Computed values

Sc-doped antipolar orthorhombic Pbca HfO₂ with 6.25% Sc on the cation sites and 1.56% charge-compensating O vacancies on the O sites, -1% biaxial strain relative to the polar phase's (001) plane, lowest-energy orientation for this phase, one Hf₃₀Sc₂O₆₃ SQS cell by r2SCAN+rVV10 → effective coordination number around Sc 6.3, mean bond length of scandium atoms 2.132 Å, effective coordination number around Hf 6.8, mean bond length of hafnium atoms 2.124 Å, effective coordination number around O 3.4, mean bond length of oxygen atoms 2.123 Å
antipolar orthorhombic ZrO₂ (Pbca) with 6.25% of the cations replaced by Sc and 3.12% of the anions by Cl, stress-free, Zr₃₀Sc₂O₆₂Cl₂ SQS supercell, one configuration by r2SCAN+rVV10 → effective coordination number around Sc 5.9, mean bond length of scandium atoms 2.134 Å, effective coordination number around Zr 6.7, mean bond length of zirconium atoms 2.153 Å, effective coordination number around O 3.4, mean bond length of oxygen atoms 2.148 Å